Simulation summary

An O atom (bonded to 3 Ga at 1.86 to 1.97 Å) in a-InGaZnO4 cooled at a rate of 270 × 10¹² K/s (sample 4, generated by quenching, no defect introduced) was studied in DFT-r2SCAN (remark: such values missed their lab check; a learned potential made the glass), where its quadrupole coupling C_Q of ¹⁷O equals 6.24 MHz and its field-gradient asymmetry η equals 0.20.